- rock-salt NY [Fm-3m]: r2SCANh E_form -1.97 eV per atom [expt.: formation enthalpy -1.551 eV/atom (cubic, 298 K)]
- Heusler CuRh2Sn: r2SCAN+rVV10 E_form -0.38 eV per atom
- Ge3NaTe4 [Cmmm]: r2SCAN+rVV10 E_form -0.20 eV per atom
- Hf2N4Th [Cmcm]: DFT-r2SCAN E_form -1.90 eV per atom
- NbO5W [P-1]: HSEsol E_form -2.42 eV per atom
- Li32O64RuTa31 [Amm2]: DFT-r2SCAN E_form -2.55 eV per atom
- Ge2PrRh2 [I4/mmm]: DFT-r2SCAN E_form -0.95 eV per atom
- CuIn4Pt [P4/mmm]: DFT-r2SCAN E_form -0.34 eV per atom
- Hg2SnSe4 [I-4]: r2SCAN+rVV10 E_form -0.32 eV per atom
- YCrB4 [Pbam]: DFT-r2SCAN E_form -0.70 eV per atom
- AsCdSbSn [Cc]: r2SCAN+rVV10 E_form -0.11 eV per atom
- In2MgN2 [R-3m]: DFT-r2SCAN E_form -0.35 eV per atom
- NaBa5Ir4O18 [P1]: DFT-r2SCAN E_form -1.74 eV per atom
- SrZn2O3 [Pmn21]: DFT-HSE06 E_form -1.89 eV per atom
- Co2Ni15Tb2 [R-3m]: DFT-r2SCAN E_form -0.17 eV per atom
- B5H2K3O13P [P2/c]: DFT-r2SCAN E_form -2.29 eV per atom
- MnO48Sc7W12 [P1]: PBE0 E_form -2.60 eV per atom
- C6Mn20W3 [R-3m]: DFT-r2SCAN E_form 0.09 eV per atom
- KPt2Se3 [P-3m1]: r2SCAN+rVV10 E_form -0.71 eV per atom
- Heusler AlMnPd2: DFT-r2SCAN E_form -0.72 eV per atom
- AgLuPb [P-62m]: DFT-r2SCAN E_form -0.36 eV per atom
- BIr [P-6m2]: DFT-r2SCAN E_form -0.21 eV per atom
- Rh2Sn2Zn3 [P63/mmc]: DFT-r2SCAN E_form -0.36 eV per atom
- HfCuGa [P63/mmc]: DFT-PBEsol E_form -0.41 eV per atom
- AgAsBa [P63/mmc]: DFT-r2SCAN E_form -0.93 eV per atom
- ZrNbSb [Pnma]: DFT-r2SCAN E_form -0.62 eV per atom
- Al2Li3Mg [P21/m]: r2SCAN+rVV10 E_form -0.10 eV per atom
- Au4La3Li4 [Immm]: DFT-r2SCAN E_form -0.64 eV per atom
- Ga2Nd2Se [R-3m]: DFT-r2SCAN E_form -1.39 eV per atom
- LuTe [P63/mmc]: r2SCAN+rVV10 E_form -1.31 eV per atom
- beta-O2Pb [P42/mnm]: r2SCAN+U+rVV10 E_form -1.06 eV per atom [expt.: formation enthalpy -277.4 kJ/mol (plattnerite, 298.15 K)]
- Ni3S3Tl [P63/m]: DFT-r2SCAN E_form -0.44 eV per atom